Calculated properties

formula & symmetry & case & functional & remark & ionization potential (IP) [eV] & expt. \\
\hline
B3 AlP & - & (110) facet, 7.7 Å film & DFT-PBEsol & - & 5.78 & - \\
InGaMgO$_{4}$ & R3m & (11-20) facet, 6.7 Å film & DFT-PBEsol & - & 6.13 & - \\
Ge4SSeTe2 & P21/m & sheet, 2 layers & rev-vdW-DF2 & - & 4.63 & - \\
Ga$_{2}$AlSb$_{3}$ & P3m1 & (11-20) facet, 8.8 Å film & DFT-PBE & - & 4.64 & - \\
corundum-type In$_{2}$O$_{3}$ & - & (0001) facet, 7.3 Å film & DFT (LDA) & - & 7.34 & In2O3 (Ia-3): ionisation energy = 8.15 eV \\
CdI2-type SnSe$_{2}$ & - & sheet, 2 layers & r2SCAN+rVV10 & - & 6.28 & - \\
InGaSe2 & R3m & sheet, 3 layers & PBE+D3(BJ) & doubtful & 5.66 & - \\
GaBAs$_{2}$ & R3m & (11-20) facet, 7.4 Å film & DFT-PBEsol & - & 5.04 & - \\